DFT results

TiN(100) (clean surface), reaction [C2H3O2]* + Ru(cymene)(chd) → [C2H3O2]Ru(cymene)* + chd (Ru(cymene)(chd) = (1,3-cyclohexadiene)(p-cymene)ruthenium) at a full inhibitor layer of acetic acid (bound by AcOH → C2H3O2* + ½ H2; 5.6 per nm²), 1.78 nm² surface unit cell by r2SCAN+rVV10 (remark: not checked against measurements; from a constrained structure, not a true saddle; its electronic state is in doubt) => transition-state energy (relative to the separated reactants) 4.45 eV, activation barrier (from the adsorbed state) 5.13 eV